r²SCAN predicts that Ba2Zn3Sn5 (Ibam) has a N(EF) of 0.27 per eV per atom.
r²SCAN gives the Y-Ni-Ga compound Y3Ni2Ga2 (Pbcm) a volume of 19.9 Å3/atom.
r²SCAN predicts that the calcium titanium tin oxide Ca2TiSn2O8 (C2/m) has an average Bader charge of Ca of 1.63 e, an average Bader charge of Ti of 2.37 e, an average Bader charge of Sn of 2.52 e and an average Bader charge of O of -1.33 e.
r²SCAN gives Y5HfN6 (C2/m) a product of resistivity and electron mean free path along the least favourable axis of 29.5 ×10⁻¹⁶ Ω m².